| Compound | Case | Theory | Remark | Relative energy (polar phase taken as zero) [meV per 10-atom cell] |
|---|---|---|---|---|
| a CuInP2S6-type monolayer of AgSbP2S6 | in a form with no polar shift, on its own relaxed lattice | r2SCAN | not checked against measurements; it has no polar well | -0.02 |
| one-layer CuInP2Se6 sheet adopting the CuInP2S6 structure | at +2% biaxial strain, in a form with no polar shift, on the polar form's lattice | r2SCAN | not checked against measurements | 225.56 |
| one-layer CuScP2Se6 sheet adopting the CuInP2S6 structure | in a form with the mobile ion in the middle plane, moved towards the phosphorus, on the polar form's lattice | r2SCAN | not checked against measurements | 60.51 |
| one-layer CuAlP2S6 sheet adopting the CuInP2S6 structure | in a form that is antipolar, with alternate rows of cells reversed, on the polar form's lattice | r2SCAN+rVV10 | not checked against measurements | -84.1 |